First-principles data

## C16H10AgClN2O4 (space group Pc)
r²SCAN+rVV10 results
shear modulus: 5.9 GPa
Young's modulus: 15.7 GPa
Poisson ratio: 0.34
density: 2.11 g/cm³
hydrostatic bulk modulus: 15.7 GPa
universal anisotropy index: 1.7